First-principles data

gaseous SiMe(CF3), name: methyl(trifluoromethyl)silicon | binary-encounter-Bethe (BEB) theory on Hartree-Fock orbitals with an ωB97M-V threshold (remark: not checked against measurements) | Maxwellian electron-impact ionization rate coefficient at T<sub>e</sub> = 2 eV: 2.5e-16 m³/s | Maxwellian electron-impact ionization rate coefficient at T<sub>e</sub> = 3 eV: 1.8e-15 m³/s | Maxwellian electron-impact ionization rate coefficient at T<sub>e</sub> = 5 eV: 1.1e-14 m³/s | Maxwellian electron-impact ionization rate coefficient at T<sub>e</sub> = 10 eV: 5.9e-14 m³/s
a-Ta<sub>2</sub>O<sub>5</sub> (4.7 OH/nm²) after the reaction O-H* + Ru(tmm)(CO)<sub>3</sub> → O-Ru(CO)<sub>3</sub>(tmm·H)*, reaction Ru(CO)3(tmm·H)* + H2 → RuH(CO)3(tmm·H)* + H* (with that H on an atom that held the fragment, and then RuC7H8O3 leaves to the gas), lateral cell area 1.27 nm², under 10 Pa of gas | transition-state theory on optB88-vdW//r2SCAN+rVV10 (remark: not checked against measurements; one patch of a glass that a learned potential made; the slab has a lower form) | Arrhenius activation energy referenced to the adsorbed state at 250 °C: 1.06 eV | base-10 logarithm of the unimolecular rate constant from the adsorbed state in s⁻¹ at 250 °C: 1.1 | log10 k<sub>r</sub> (reverse reaction, k<sub>r</sub> in s⁻¹) at 250 °C: 0.4 | Arrhenius activation energy for desorption of the gaseous product at 250 °C: 1.14 eV | log10 k<sub>des</sub> (k<sub>des</sub> in s⁻¹) for the gaseous product at 250 °C: 8.2 | log10 of the reactive sticking probability at 250 °C: -9.5
a single Ti adatom on bare α-Al2O3(0001), unreacted with the surface | r2SCAN+rVV10 (remark: this method missed its lab check) | atomic binding energy to the surface, referenced to the atom in vacuum (positive if bound): 3.37 eV
decomposition of Cl<sub>2</sub>* to 2 Cl* on Si-terminated NbSi<sub>2</sub>(10-12) | rev-vdW-DF2 (remark: this method missed its lab check; no saddle, as the path falls straight to the products; a reactant or product has no intact minimum) | highest energy on the proposed pathway, relative to the vapor-phase reactant: -0.70 eV
free pair of neutral hydrogen and cobalt atoms, lowest-energy state found, zero impact parameter, as a function of c.m. collision energy | scalar-relativistic r2SCAN (remark: not checked against measurements; r2SCAN's free Co atom has a configuration that isn't the lowest in CCSD(T)) | r<sub>min</sub> at 1 eV: 1.014 Å | r<sub>min</sub> at 3 eV: 0.940 Å | r<sub>min</sub> at 10 eV: 0.791 Å | r<sub>min</sub> at 30 eV: 0.610 Å | r<sub>min</sub> at 100 eV: 0.4229 Å
CH<sub>2</sub>CH<sub>2</sub>SH + SH dissociation channel of the isolated HSCH<sub>2</sub>CH<sub>2</sub>SH molecule, parent molecule: 1,2-ethanedithiol | PBE0-D3(BJ)//ωB97X-D3(BJ) (remark: not checked against measurements) | dissociation energy at 0 K: 3.07 eV
CH<sub>3</sub>CHCH<sub>3</sub>(ads) on TiN(100) with N/Ti termination | rev-vdW-DF2 | total net Bader charge summed over the adsorbate atoms: -0.53 e | change in work function due to adsorption of one adsorbate per 1.07 nm²: 0.35 eV | maximum harmonic vibrational wavenumber of the adsorbate: 2982 cm^-1
ring fragment cyclo[C(CH(CH<sub>3</sub>)<sub>2</sub>)CH<sub>2</sub>CH<sub>2</sub>C(CH<sub>3</sub>)CHCH] adsorbed on the Ru(0001) facet | detailed balance with unit sticking on rev-vdW-DF2 (remark: this method missed its lab check on binding energies) | log10(k<sub>des</sub>/s⁻¹) at 200 °C: -8.0 | log10(k<sub>des</sub>/s⁻¹) at 300 °C: -3.3 | log10(k<sub>des</sub>/s⁻¹) at 400 °C: 0.0
Si-H bond breaking in Si(OH)<sub>3</sub>-H (etchant: HF, solvent: water), 3 additional explicit H₂O, etchant at 1 mol L⁻¹, associative reaction path | DLPNO-CCSD(T)/CBS//B3LYP-D4 plus ωB97M-V/SMD solvation (remark: this method missed its lab check; the change with temperature is unreliable) | decadic logarithm of the Eyring–Polanyi rate per bond in s⁻¹ at 80 °C with etchant at 1 mol dm⁻³: 0.0
ZrO2 [Pca21], C on O's site, on the 4a site with 3 Zr + 1 O neighbours at a mean 2.23 Å | DFT-HSE06 (remark: the host's gap may be too narrow) | transition level (0/-2) above E<sub>v</sub>: 3.22 eV | transition level (0/-2) below E<sub>c</sub>: 2.31 eV
SiCl<sub>4</sub>* on bixbyite In<sub>2</sub>O<sub>3</sub>(111) fluorinated with 3.4 bridging F per nm², coverage 0.56 per nm², reacted: split into SiCl3 (on In and O) and Cl (on In), 1 Si-Cl bond opened | HSE06-D3//r2SCAN+rVV10 (remark: not checked against measurements; other products may be lower) | reactive chemisorption energy, gas-phase reference (negative = exothermic): -2.07 eV
gas-phase ion-pair formation e⁻ + SiMe2(SMe) → SiMe2⁺ + SMe⁻ + e⁻ | CCSD(T)//ωB97X-D3(BJ) (remark: not checked against measurements) | thermochemical threshold at 0 K: 8.70 eV
ionizing collision of an electron with a free MoF<sub>3</sub>(NH<sub>2</sub>) molecule producing MoF<sub>2</sub>(NH<sub>2</sub>) + F⁺ + 2e | CCSD(T)//ωB97X-D3(BJ) (remark: not checked against measurements) | thermochemical threshold at 0 K: 21.84 eV
Br<sub>2</sub> adsorbed on Ir(111)-(2×2)-O with 0.25 ML O in fcc hollows, undissociated, 0.98 molecules/nm² | rev-vdW-DF2 (remark: at best metastable, as a reacted form is lower in r2SCAN+rVV10) | shortest bond from adsorbate Br to surface Ir: 2.47 Å
MgO [Fm-3m, cubic], Co<sub>Mg</sub>, neutral defect with 3 unpaired electrons | HSE06 (partly with r2SCAN force constants) + T-matrix and Boltzmann transport (remark: the same calculation in r2SCAN missed its lab check; leaves out scattering by the defect's spin or reorientation) | lattice thermal conductivity at room temperature for a defect concentration of 1 × 10¹⁷ cm⁻³: 54.8 W/m-K | κ<sub>ph</sub> (T = 300 K, n<sub>def</sub> = 1 × 10¹⁸ cm⁻³): 54.7 W/m-K | k<sub>L</sub> (300 K, defect conc. 1e19 cm⁻³): 53.5 W/m-K | lattice thermal conductivity at room temperature for a defect concentration of 1 × 10²⁰ cm⁻³: 46.1 W/m-K | phononic thermal conductivity at room temperature with 1 × 10²¹ defects per cubic centimetre: 27.9 W/m-K
diamond cubic Si, O<sub>i</sub>–Au<sub>Si</sub> pair, charge 0, spin 1/2, about Cs symmetry, nucleus: Au with 4 Si at 2.37 to 2.43 Å, part of the defect, 2.42 Å from the atom with the most spin | PBEsol on HSE06 geometries (remark: transition-metal guests' couplings missed their lab check) | ¹⁹⁷Au isotropic hyperfine coupling constant: -20.1 MHz | ¹⁹⁷Au anisotropic hyperfine coupling b (A<sub>∥</sub> = a + 2b): 15.5 MHz